First-principles data

[r2SCAN ΔSCF on r2SCAN+rVV10 geometries] hydroxylated α-cristobalite SiO₂(101) (single silanols, 4.9 OH/nm²), C atom (in C3H8ClOSi; bonded to 2 H, C and Si) of the adsorbed product of the step O-Si(nPr)Cl2* + H2O → O-Si(nPr)Cl(OH)* + HCl (earlier: Si(nPr)Cl3 binds at O-H and loses Cl as HCl), surface concentration Γ = 0.61 nm⁻² (remark: its lab check passed, but had no case like this; the product may have lower forms): C 1s binding energy (referenced to the vacuum level of the adsorbate-free surface, calibrated to one measured line) = 289.94 eV
[PBEsol ΔSCF on r2SCAN+rVV10 geometries] Ir(111) surface with a 1/4 ML (2×2) oxygen overlayer in fcc hollow sites, C atom (in C2H5O; bonded to 2 H, O and C) of reacted Si(OEt)4 (split into C6H15O3Si (on Ir and O) and C2H5O (on Ir)), surface concentration Γ = 0.98 nm⁻² (remark: its lab check passed, but had no case like this; other products may be lower): C 1s binding energy (referenced to the Fermi level, calibrated to one measured line) = 284.79 eV
[PBEsol ΔSCF on r2SCAN+rVV10 geometries] bare CoSi2(111), ending in a Si-Co-Si trilayer, C atom (bonded to H and 2 C, and to Co of the surface) of intact adsorbed hexafluoroacetylacetone (enol), coverage 0.91 per nm² (remark: its lab check passed, but had no case like this): C 1s binding energy (referenced to the Fermi level, calibrated to one measured line) = 284.44 eV
[HSE06 ΔSCF on r2SCAN+rVV10 geometries] bare m-HfO₂(1̄11) surface, C atom (bonded to O and 2 C) of intact adsorbed hexafluoroacetylacetone (enol), surface concentration Γ = 0.76 nm⁻² (remark: its lab check passed, but had no case like this; at best metastable, as a reacted form is lower): C 1s binding energy (referenced to the vacuum level of the adsorbate-free surface, calibrated to one measured line) = 292.40 eV
[r2SCAN ΔSCF on r2SCAN+rVV10 geometries] clean (111) surface of copper, C atom (in CH3O; bonded to 3 H and O) of reacted Ge(OMe)4 (split into C3H9GeO3 (on Cu) and CH3O (on Cu)), surface concentration Γ = 1.14 nm⁻² (remark: its lab check passed, but had no case like this; other products may be lower): C 1s binding energy (referenced to the Fermi level, calibrated to one measured line) = 285.83 eV
[r2SCAN ΔSCF on r2SCAN+rVV10 geometries] bare RuAl(110), C atom (bonded to 3 H and C; one of 2 alike) of intact adsorbed acetone, coverage 1.00 per nm² (remark: its lab check passed, but had no case like this): C 1s binding energy (referenced to the Fermi level, calibrated to one measured line) = 284.53 eV
[PBEsol ΔSCF on r2SCAN+rVV10 geometries] clean (110) surface of molybdenum, C atom (bonded to H, 2 C and Co, and to Mo of the surface) of intact adsorbed CoCp2, surface concentration Γ = 0.89 nm⁻² (remark: its lab check passed, but had no case like this; partly dissociated, with a bond stretched by over 18%): C 1s binding energy (referenced to the Fermi level, calibrated to one measured line) = 284.62 eV
[r2SCAN ΔSCF on r2SCAN+rVV10 geometries] β-Si3N4(0001) with 6.0 NH2 and 6.0 NH per nm², C atom (in C5H13O2Si; bonded to 3 H and O; 3.2 Å above the adsorbate-free surface's top heavy atom) of the adsorbed product of the step N-H* + Si(nPr)(OMe)3 → N-Si(nPr)(OMe)2* + MeOH, coverage 0.67 per nm² (remark: its lab check passed, but had no case like this; the product may have lower forms): C 1s binding energy (referenced to the vacuum level of the adsorbate-free surface, calibrated to one measured line) = 291.19 eV
[RPBE ΔSCF on r2SCAN+rVV10 geometries] bare Rh(111), C atom (bonded to H, C and N, and to Rh of the surface; one of 2 alike) of intact adsorbed pyrrole, coverage 1.01 per nm² (remark: its lab check passed, but had no case like this): C 1s binding energy (referenced to the Fermi level, calibrated to one measured line) = 285.30 eV
[HSE06 ΔSCF on r2SCAN+rVV10 geometries] bare Si(100), with buckled dimers (p(2×2)), C atom (bonded to H and 2 C, and to Si of the surface) of intact adsorbed CoCp(CO)2, coverage 0.85 per nm² (remark: its lab check passed, but had no case like this; partly dissociated, with a bond stretched by over 18%): C 1s binding energy (referenced to the vacuum level of the adsorbate-free surface, calibrated to one measured line) = 289.56 eV
[HSE06 ΔSCF on r2SCAN+rVV10 geometries] bare amorphous InGaZnO4, C atom (bonded to 3 H and N; C-N 1.47 Å) of intact adsorbed (3-dimethylaminopropyl)dimethylindium, coverage 0.86 per nm² (remark: its lab check passed, but had no case like this; one small patch, and a learned potential made the glass; partly dissociated, with a bond stretched by over 18%; at best metastable, as a reacted form is lower): C 1s binding energy (referenced to the vacuum level of the adsorbate-free surface, calibrated to one measured line) = 292.97 eV
[PBEsol ΔSCF on r2SCAN+rVV10 geometries] Ru(0001) surface with a 1/4 ML p(2×2) oxygen adlayer in hcp hollow sites, C atom (bonded to 3 H and C; one of 3 alike) of intact adsorbed tBuCOOH, surface concentration Γ = 0.99 nm⁻² (remark: its lab check passed, but had no case like this; the hole is probably overscreened in this small cell; a charge-transfer final state, so the main line may lie higher): C 1s binding energy (referenced to the Fermi level, calibrated to one measured line) = 285.38 eV
[r2SCAN ΔSCF on r2SCAN+rVV10 geometries] bare W(110), C atom (in C8H10O2Ru; bonded to O and Ru, and to 3 W of the surface) of the adsorbed product of the step Ru(dmbd)(CO)3 → Ru(dmbd)(CO)2* + CO* (dmbd = 2,3-dimethylbutadiene), coverage 0.88 per nm² (remark: its lab check passed, but had no case like this; the product may have lower forms): C 1s binding energy (referenced to the Fermi level, calibrated to one measured line) = 284.52 eV
[r2SCAN ΔSCF on r2SCAN+rVV10 geometries] clean (0001)-oriented α-Al₂O₃ surface, C atom (bonded to 3 H and C) of intact adsorbed acetic acid, surface concentration Γ = 0.73 nm⁻² (remark: at best metastable, as a reacted form is lower): C 1s binding energy (referenced to the vacuum level of the adsorbate-free surface, calibrated to one measured line) = 291.21 eV